- pristine monoclinic HfO₂(001), F atom (bonded to Mo, and to Hf of the surface; one of 2 alike) of intact adsorbed MoF6, surface coverage 0.95 nm⁻²: r2SCAN ΔSCF on r2SCAN+rVV10 geometries (remark: its lab check passed, but had no case like this; the surface is metastable, as it has a lower form; partly dissociated, with a bond stretched by over 18%; at best metastable, as a reacted form is lower; a bond of the surface opens) core-level F 1s binding energy (from the vacuum level of the adsorbate-free surface, calibrated to one measured line) 690.93 eV
- SiO₂/4H-SiC (polar faces), added F atom (bonded to 1 C at 1.42 Å; 0.5 Å into the amorphous SiO2 from the interface at the C face (000-1) of 4H-SiC) at a C dangling bond (backed by three Si) with added F (charge 0; 0.2 Å into the 4H-SiC from the interface at the C face (000-1) of 4H-SiC) in a stack: PBEsol ΔSCF on HSE06 geometries (remark: atoms' shifts narrowly missed their lab check; one small model of the interface) core-level F 1s binding energy (from the valence band maximum of 4H-SiC, calibrated to one measured line) 684.91 eV
- bare hexagonal La2O3(0001), F atom (in F5Mo; bonded to Mo, and to 2 La of the surface; F-Mo 2.07 Å, F-surface La 2.70 to 2.71 Å) of reacted MoF6 (split into F5MoO (with O from the slab, on La) and F (on La)), coverage 0.83 per nm²: HSE06 ΔSCF on r2SCAN+rVV10 geometries (remark: its lab check passed, but had no case like this; other products may be lower; a little less sure, as it converged slowly) core-level F 1s binding energy (from the vacuum level of the adsorbate-free surface, calibrated to one measured line) 689.80 eV
- H-terminated Si(110) (one H per top-layer Si atom), F atom (in C5H3F6O2; bonded to C; one of 6 alike) of reacted hexafluoroacetylacetone (enol) (turned into C5H3F6O2 (with H from the slab, on Si)), surface coverage 0.80 nm⁻²: r2SCAN ΔSCF on r2SCAN+rVV10 geometries (remark: its lab check passed, but had no case like this; other products may be lower) core-level F 1s binding energy (from the vacuum level of the adsorbate-free surface, calibrated to one measured line) 693.01 eV
- AlN (0001) face with adsorbed fluorine (F/top-layer Al atomic ratio = 0.75), surface F atom (bonded to Al; 0.1 Å below the adsorbate-free surface's top heavy atom; F-Al 1.68 Å) beside intact adsorbed HCl, surface coverage 1.00 nm⁻²: r2SCAN ΔSCF on r2SCAN+rVV10 geometries (remark: its lab check passed, but had no case like this; the slab has an unscreened polarization field; the slab's own field lowers the top's lines by roughly 0.55 eV against the substrate's; at best metastable, as a reacted form is lower; a bond of the surface opens) core-level F 1s binding energy (from the vacuum level of the adsorbate-free surface, calibrated to one measured line) 690.85 eV
- clean (100) surface of germanium with p(2×2) ordering of buckled dimers, F atom (in F4W; bonded to W; F-W 1.84 Å; one of 2 alike) of the adsorbed product of the step WF5* → WF4* + F* (earlier: WF6 dissociates at its bond to F), surface coverage 0.78 nm⁻²: HSE06 ΔSCF on r2SCAN+rVV10 geometries (remark: its lab check passed, but had no case like this; the product may have lower forms; less sure, as electrons probably drifted into a level that the hole pulls down) core-level F 1s binding energy (from the vacuum level of the adsorbate-free surface, calibrated to one measured line) 689.38 eV
- bare anatase TiO2(101), F atom (bonded to 2 Ti of the surface) of reacted NF3 (split into NO (with O from the slab, with no bond to the surface) and 3 × F (on Ti)), coverage 0.86 per nm²: HSE06 ΔSCF on r2SCAN+rVV10 geometries (remark: its lab check passed, but had no case like this; other products may be lower) core-level F 1s binding energy (from the vacuum level of the adsorbate-free surface, calibrated to one measured line) 690.57 eV
- hydroxylated wurtzite ZnO(0001) (5.6 bridging OH/nm²), F atom (bonded to Zn of the surface; accepting 2 H bonds from O) of reacted NF3 (split into NO (with O from the slab, on O) and 3 × F (on Zn)), surface coverage 0.92 nm⁻²: HSE06 ΔSCF on r2SCAN+rVV10 geometries (remark: its lab check passed, but had no case like this; the slab has an unscreened polarization field; the slab's own field lowers the top's lines by roughly 0.2 eV against the substrate's; other products may be lower) core-level F 1s binding energy (from the vacuum level of the adsorbate-free surface, calibrated to one measured line) 687.53 eV
- a-Si₂N₂O whose surface holds 1.7 NH₂, 3.4 OH and 3.4 NH per nm², F atom (in C2HF3O2; bonded to C; one of 3 alike) of reacted CF3COOH (inserted into a surface Si-N bond), surface coverage 0.85 nm⁻²: PBEsol ΔSCF on r2SCAN+rVV10 geometries (remark: its lab check passed, but had no case like this; one small patch, and a learned potential made the glass; the surface is metastable, as it has a lower form; other products may be lower) core-level F 1s binding energy (from the vacuum level of the adsorbate-free surface, calibrated to one measured line) 693.09 eV
- clean InP(110) surface, F atom (bonded to 2 In of the surface; one of 2 alike) of reacted ClF3 (split into Cl (on In and P), 2 × F (on In) and F (on P)), surface coverage 0.68 nm⁻²: HSE06 ΔSCF on r2SCAN+rVV10 geometries (remark: its lab check passed, but had no case like this; other products may be lower) core-level F 1s binding energy (from the vacuum level of the adsorbate-free surface, calibrated to one measured line) 688.86 eV
- amorphous Si3N4 with 4.3 NH2 and 4.3 NH per nm², F atom (in a molecule with no bond to the surface; bonded to C; one of 6 alike) of intact adsorbed hexafluoroacetylacetone (enol), coverage 0.86 per nm²: HSE06 ΔSCF on r2SCAN+rVV10 geometries (remark: its lab check passed, but had no case like this; one small patch, and a learned potential made the glass; the surface is metastable, as it has a lower form; at best metastable, as a reacted form is lower; less sure, as electrons probably drifted into a level that the hole pulls down) core-level F 1s binding energy (from the vacuum level of the adsorbate-free surface, calibrated to one measured line) 693.00 eV
- clean MgO(100) surface, F atom (bonded to C; F-C 1.31 Å; one of 2 alike) of intact adsorbed hexafluorobutadiene, surface coverage 0.71 nm⁻²: PBEsol ΔSCF on r2SCAN+rVV10 geometries (remark: its lab check passed, but had no case like this; at best metastable, as a reacted form is lower) core-level F 1s binding energy (from the vacuum level of the adsorbate-free surface, calibrated to one measured line) 692.77 eV
- pristine β-Ga₂O₃(010), F atom (in F4Mo; bonded to Mo; F-Mo 1.82 Å) of reacted MoF6 (split into F4Mo (on Ga and O) and 2 × F (on Ga)), surface coverage 0.73 nm⁻²: PBEsol ΔSCF on r2SCAN+rVV10 geometries (remark: its lab check passed, but had no case like this; the surface is metastable, as it has a lower form; other products may be lower; less sure, as electrons probably drifted into a level that the hole pulls down) core-level F 1s binding energy (from the vacuum level of the adsorbate-free surface, calibrated to one measured line) 691.45 eV
- bare Pd(111), F atom (bonded to 2 Pd of the surface) of reacted ClF3 (split into Cl (on Pd) and 3 × F (on Pd)), coverage 0.95 per nm²: PBEsol ΔSCF on r2SCAN+rVV10 geometries (remark: its lab check passed, but had no case like this; other products may be lower) core-level F 1s binding energy (from the Fermi level, calibrated to one measured line) 682.04 eV
- clean Cu(100), F atom (bonded to 2 Cu of the surface; F-surface Cu 2.05 to 2.10 Å; one of 2 alike) of reacted SF6 (split into F3S (with no bond to the surface) and 3 × F (on Cu)), surface coverage 0.99 nm⁻²: RPBE ΔSCF on r2SCAN+rVV10 geometries (remark: its lab check passed, but had no case like this; other products may be lower) core-level F 1s binding energy (from the Fermi level, calibrated to one measured line) 683.56 eV
- p(2×1)-O/Mo(110) (0.5 ML, threefold hollow), F atom (bonded to C) of intact adsorbed CF2, surface coverage 0.89 nm⁻²: PBEsol ΔSCF on r2SCAN+rVV10 geometries (remark: its lab check passed, but had no case like this) core-level F 1s binding energy (from the Fermi level, calibrated to one measured line) 685.71 eV
- hydroxylated monoclinic ZrO2(-111), with 4.5 bridging OH per nm², F atom (bonded to W; one of 3 alike) of intact adsorbed WF6, coverage 0.75 per nm²: HSE06 ΔSCF on r2SCAN+rVV10 geometries (remark: its lab check passed, but had no case like this; a bond of the surface opens; less sure, as electrons probably drifted into a level that the hole pulls down) core-level F 1s binding energy (from the vacuum level of the adsorbate-free surface, calibrated to one measured line) 689.94 eV
- clean GaAs(110) surface, F atom (in F3S, which has no bond to the surface; bonded to S; F-S 1.57 Å; one of 2 alike) of reacted SF6 (split into F3S (with no bond to the surface) and 3 × F (on Ga)), surface coverage 0.74 nm⁻²: HSE06 ΔSCF on r2SCAN+rVV10 geometries (remark: its lab check passed, but had no case like this; other products may be lower; less sure, as electrons probably drifted into a level that the hole pulls down) core-level F 1s binding energy (from the vacuum level of the adsorbate-free surface, calibrated to one measured line) 693.17 eV
- bare Si0.5Ge0.5(100), with buckled dimers (p(2×2)), F atom (bonded to Si of the surface; one of 2 alike) of reacted F2 (split into 2 × F (on Si)), coverage 0.82 per nm²: PBEsol ΔSCF on r2SCAN+rVV10 geometries (remark: one random arrangement of the alloy; other products may be lower) core-level F 1s binding energy (from the vacuum level of the adsorbate-free surface, calibrated to one measured line) 690.03 eV
- simulation model 2 of a non-crystalline SiO₂ layer over non-crystalline InGaZnO₄, added F atom (bonded to 1 Si at 1.92 Å and 1 In at 2.19 Å with an angle of 100°; 1.4 Å into the amorphous SiO2 from the interface) at an O vacancy with added 2 F (charge 0; 1.8 Å into the amorphous SiO2 from the interface) in a stack: r2SCAN ΔSCF on HSE06 geometries (remark: atoms' shifts narrowly missed their lab check; one small model of the interface) core-level F 1s binding energy (from the valence band maximum of amorphous InGaZnO4, calibrated to one measured line) 682.94 eV
- α-cristobalite SiO2(101) with 2.4 OSiMe3 and 2.4 OH per nm², F atom (in F3S; bonded to S; F-S 1.73 Å; one of 2 alike) of reacted SF4 (split into CH3F3S (with CH3 from the slab, with no bond to the surface) and F (on Si)), coverage 0.61 per nm²: r2SCAN ΔSCF on r2SCAN+rVV10 geometries (remark: its lab check passed, but had no case like this; one of several forms of this termination; other products may be lower) core-level F 1s binding energy (from the vacuum level of the adsorbate-free surface, calibrated to one measured line) 689.99 eV
- clean bixbyite In₂O₃(111) surface, F atom (bonded to In of the surface) of reacted ClF3 (split into ClF2 (on In and O) and F (on In)), surface coverage 0.56 nm⁻²: r2SCAN ΔSCF on r2SCAN+rVV10 geometries (remark: its lab check passed, but had no case like this; other products may be lower) core-level F 1s binding energy (from the vacuum level of the adsorbate-free surface, calibrated to one measured line) 688.94 eV
- amorphous HfO2 on monolayer WSe2, added F atom (bonded to 1 Hf at 1.91 Å; at the interface) at a Se vacancy with added 2 F (charge -2; 1.2 Å into the monolayer WSe2 from the interface) in a stack: r2SCAN ΔSCF on HSE06+D3(BJ) geometries (remark: atoms' shifts narrowly missed their lab check; one small model of the interface) core-level F 1s binding energy (from the valence band maximum of monolayer WSe2, calibrated to one measured line) 683.10 eV
- clean Ir(111), F atom (in F5W; bonded to W, and to Ir of the surface; one of 2 alike) of the adsorbed product of the step WF6 → WF5* + F*, surface coverage 0.98 nm⁻²: PBEsol ΔSCF on r2SCAN+rVV10 geometries (remark: its lab check passed, but had no case like this; the product may have lower forms) core-level F 1s binding energy (from the Fermi level, calibrated to one measured line) 683.99 eV